First-principles data

| Formula | Space group | System | Method | Remark | Bulk modulus [GPa] |
|---|---|---|---|---|---|
| ordered Sr<sub>0.5</sub>Ca<sub>0.5</sub>PtO<sub>3</sub> | C2/m | - | r²SCAN | - | 164 |
| AuRu<sub>3</sub>Y<sub>2</sub> | R-3m | - | PET-OMat-S (machine-learned potential) | - | 152 |
| AlAg<sub>7</sub> | I4/mmm | - | EAM (force field) | - | 100 |
| BiYbO<sub>4</sub> | I4<sub>1</sub>/amd | - | HSE06 | doubtful: the cell is unstable against strain in DFT | 130 |
| Cs2KSnOF5 | I4mm | - | PBEsol | - | 33 |
| Al<sub>2</sub>Cu<sub>4</sub>Ni | R-3m | - | SevenNet-0 (machine-learned potential) | - | 114 |
| MgHf<sub>4</sub>N<sub>2</sub>Te | P-6m2 | - | SevenNet-0 (machine-learned potential) | - | 125 |
| Cu2Cr3VS8 | R-3m | - | SevenNet-0 (machine-learned potential) | - | 96 |
| TiSnS2Se2 | P-3m1 | - | rev-vdW-DF2 | - | 35 |
| Ta2W3Ti2 | R-3m | on the lattice of Ta2W3Mo2 | r²SCAN | - | 225 |
| Al<sub>3</sub>AgTi | P3m1 | - | PET-MAD-S 1.6 (machine-learned potential) | - | 98 |
| ordered Ta<sub>1.5</sub>Nb<sub>1.5</sub>Pt | Pmm2 | - | PBEsol | - | 233 |
| Cu<sub>5</sub>PtPd<sub>2</sub> | Cmmm | - | PET-OMat-S (machine-learned potential) | - | 159 |
| B<sub>4</sub>PAsSb<sub>2</sub> | Amm2 | pressurized to 1 GPa | r²SCAN | - | 129 |
| ordered Ge<sub>0.25</sub>Sn<sub>0.75</sub>S<sub>1.75</sub>Se<sub>0.25</sub> | R3m | - | MACE-MPA-0 (machine-learned potential) | - | 45 |
| LiK<sub>2</sub>Sb | Cmcm | - | r²SCAN | - | 16 |
| Pt<sub>2</sub>PdTa<sub>3</sub> | P4/mmm | - | MACE-MPA-0 (machine-learned potential) | - | 249 |
| ordered In<sub>0.2</sub>Al<sub>0.8</sub>As<sub>0.2</sub>Sb<sub>0.8</sub> | I-4 | pressurized to 1 GPa | r²SCAN | - | 61 |
| SnBePSb | Cc | cell parameters taken from BeSnPAs | r²SCAN | - | 101 |
| Bi<sub>2</sub>LaLi<sub>2</sub>Ag | P-3m1 | - | optB88-vdW | - | 45 |
| Au2Ag3 | P2/m | - | SevenNet-l3i5 (machine-learned potential) | - | 110 |
| InCoCa | Pnma | cell parameters taken from CaRhIn | r²SCAN | - | 57 |
| AlGaZnSe<sub>4</sub> | I-4 | - | MACE-MPA-0 (machine-learned potential) | - | 42 |
| Fe<sub>4</sub>WTi<sub>5</sub> | P4/mmm | pressurized to 4 GPa | r²SCAN | - | 219 |
| Zn<sub>5</sub>RuSc | P4/mmm | cell parameters taken from ScRuAl<sub>5</sub> | PET-OMat-S (machine-learned potential) | - | 79 |
| MnAu2 | I4/mmm | - | PET-OMat-S (machine-learned potential) | - | 120 |
| Zn<sub>3</sub>STe<sub>2</sub> | Imm2 | - | PET-OMat-S (machine-learned potential) | - | 48 |
| Pt2CoPdNi4Si4 | Amm2 | - | PET-OMat-S (machine-learned potential) | - | 201 |
| BSeS | P-1 | - | rVV10 | - | 17 |
| AgLa<sub>3</sub>O<sub>6</sub> | P2/m | cell parameters taken from La<sub>3</sub>CuO<sub>6</sub> | r²SCAN | - | 145 |
| PbCuCe | P6<sub>3</sub>/mmc | - | SevenNet-0 (machine-learned potential) | - | 52 |
| GaAl<sub>2</sub>P<sub>2</sub>As | I4mm | - | GFN1-xTB (tight binding) | - | 84 |